First-principles data

Calculations on ThCr2Si2-type LaNi₂As₂ (+1.5% biaxial strain parallel to (001), zero out-of-plane strain) with PET-MAD-S 1.6 (machine-learned potential) yield an energy relative to the unstrained cell of 5.624 meV/atom and a mean in-plane stress, positive in tension of 3.373 GPa. Calculations on tetragonal Mo-Ni-Al compound MoNi₂Al (P4/mmm, no. 123) with SCAN yield a density of states within about 0.2 eV of the Fermi level of 0.765 states/eV per atom and a mean Fermi velocity of 3.705 10⁵ m/s. With SOGGA11, we obtain for SrCF (C2/m) a lowest optical phonon at the zone centre (negative if imaginary) of 58.80 cm⁻¹, a mean electronic relative permittivity of 2.498 and a long-wavelength refractive index (mean over directions) of 1.581. With MACE-MPA-0 (machine-learned potential), we obtain for tetragonal Sb₄GaNAs₄ (I4̄, no. 82) (remark: doubtful: it relaxed to a cell whose proportions differ from the given one's by over 8%) a formation energy of 0.20 eV per atom.